{"compound": "Sn₃In", "system": "film with its surfaces parallel to the (0001) planes, thickness ≈ 11 Å, Ga substituted for the outermost In", "method": "HSE12s+SOC", "calculated E_gap [eV]": 0.00}
{"compound": "Sc4BBr3Cl2", "space_group": "C2/m", "system": "(010) surface, 5.4 Å film", "method": "r²SCAN", "WF [eV]": 2.69}